{"formula": "trigonal ScNb₃C₂P₂", "sg": "P3m1", "case": "+1% uniaxial strain parallel to [1-100]", "xc": "HSE06", "volume [Å³ per atom]": 13.8}
{"formula": "CeMg2Si2-type BaPd₂As₂", "case": "under 3 GPa", "xc": "PET-OMat-S (machine-learned potential)", "volume [Å³ per atom]": 21.6}
{"formula": "Ca2ZnNSb", "sg": "P21/m", "case": "+1% biaxial strain in the (100) plane", "xc": "HSE06", "volume [Å³ per atom]": 22.4}
{"formula": "tetragonal HfFeBC", "sg": "P4/nmm", "case": "(001) biaxial strain, ε = +3%", "xc": "GGA-PBEsol", "remark": "not the ground state", "volume [Å³ per atom]": 10.7}